First-principles data

1. Ni5AuSn2 in Amm2, -4.5% uniaxial strain along [010], other dimensions held: LAK density of states within about 0.2 eV of the Fermi energy 0.477 states/eV per atom
2. HgCuAs in P4/nmm, at 6 GPa: DFT (r2SCAN) mean atomic volume 17 Å³/atom
3. tetragonal SnMgO2 in P4mm: DFT (PBEsol) theoretical minimum direct band gap 2.003 eV
4. trigonal Co4Ag5Sn3 in P3m1: DFT (PBEsol) magnetization M 0.4 μ_B/atom